[PBEsol] ScS (scandium monosulfide) in #194, (11-20) surface plane, 3.6 Å film: electron work function = 3.89 eV
[PBEsol] BiAuPtBaSb in #11, (100) surface plane, 9.8 Å film: electron work function = 3.72 eV
[r2SCAN] BaAu2 in I41/amd, (110) surface, 7.8 Å film: electron work function = 2.71 eV
[PBEsol] CoFeVTi in #216, (110) surface plane, 4.1 Å film: electron work function = 4.37 eV
[OFR2] IrCu3Al6 in P3m1, (11-20) surface, 8.3 Å film: electron work function = 4.62 eV
[r2SCAN+rVV10] CoAgCu4 in P4mm, (110) surface, 7.3 Å film: electron work function = 4.50 eV
[PBEsol] Zn2CuAg in #119, (100) surface plane, 3.7 Å film: electron work function = 4.34 eV
[HSE06] AlPd4Sc5 in #123, (110) surface plane, 7.0 Å film: electron work function = 3.67 eV
[PBEsol] Cu5AgNi2 in #25, (110) surface plane, 6.2 Å film: electron work function = 4.95 eV
[HSE03] CuAuBa2 in #38, (010) surface plane, 9.1 Å film: electron work function = 2.69 eV
[r2SCAN+rVV10] Hf4CoBi2 in I4/mcm, (100) surface, 10.9 Å film: electron work function = 4.33 eV
[PBEsol] Sc4In2O in I4/mmm, (001) surface, 7.5 Å film: electron work function = 3.60 eV
[vdW-DF-C09] Al4RuMo in #65, (100) surface plane, 9.0 Å film: electron work function = 4.30 eV
[r2SCAN] HfScN in #156, (11-20) surface plane, 4.8 Å film: electron work function = 3.10 eV
[v2-sregTM] BiPtBa in #194, (11-20) surface plane, 9.4 Å film: electron work function = 3.59 eV
[PBEsol] PdPtZrSc in #216, (110) surface plane, 4.6 Å film: electron work function = 3.68 eV
[r2SCAN] Al3ZnNi4 in #123, (110) surface plane, 6.1 Å film: electron work function = 4.83 eV
[optB88-vdW] Sr6GeN2 in #12, (010) surface plane, 10.5 Å film: electron work function = 2.40 eV
[LDA] PtCoSe4 in #10, isolated sheet, 3 layers: electron work function = 5.68 eV
[HSE06] Al2GaCu8 in #2, (100) surface plane, 10.6 Å film: electron work function = 4.41 eV
[PBEsol] Cu2Ag7 in #164, (10-11) surface plane, 9.7 Å film: electron work function = 4.35 eV
[LDA] NiCo2Ru in #187, (11-20) surface plane, 7.7 Å film: electron work function = 4.46 eV
[r2SCAN] AlCuNiIr in #216, (110) surface plane, 8.2 Å film: electron work function = 4.92 eV
[PBEsol] Ta2Te2Se, neutral Se vacancy in a sheet, 30-atom cell (remark: doubtful): electron work function = 4.69 eV